DFT results

At the r2SCAN+rVV10 level, C10H8CdN6Se2 (P21/c) shows an electrons per atom (filled shells, Cd 4d) of 10, a band centre from the valence band top (filled shells, Cd 4d) of -7.17 eV, an electrons per atom (filled shells, C 2p) of 2.5, a band centre from the valence band top (filled shells, C 2p) of -5.24 eV, an electrons per atom (filled shells, N 2p) of 3.6 and a band centre from the valence band top (filled shells, N 2p) of -4.05 eV. At the r2SCAN meta-GGA level, Cu3O4 (Ibam) shows an electrons per atom (filled shells, Cu 3d) of 9.1, a band centre from the Fermi level (filled shells, Cu 3d) of -3.29 eV, an electrons per atom (filled shells, O 2p) of 5.0 and a band centre from the Fermi level (filled shells, O 2p) of -3.99 eV.